Simulation summary

At the PBEsol on HSE06 geometries level, Ti_In–C_O in bixbyite In2O3 (charge +2, spin 1/2, on the In site with 6 O at a mean 2.19 Å, about C1 symmetry, nucleus: In with 5 O at 2.13 to 2.22 Å and 1 C at 2.46 Å, 2.46 Å from the atom with the most spin) shows a quadrupole coupling eQVzz/h of ¹¹⁵In of 137 MHz and a net spin on the atom (in its Voronoi cell) of 0.046 electrons.